Computed values

Ti$_2$Sn intermetallic in P6$_3$/mmc, +3% biaxial strain in the (0001) plane, other dimensions held | r2SCAN+SOC | DOS within ~0.2 eV of E$_F$ 0.549 states/eV per atom | total energy per atom referenced to zero strain 30.72 meV atom⁻¹ | mean biaxial stress (tension positive) 8.362 GPa
TiRhIrIn intermetallic in F-43m | PET-OMAD-S (machine-learned potential) | lowest zone-centre optic mode frequency (negative when imaginary) 132.2 cm⁻¹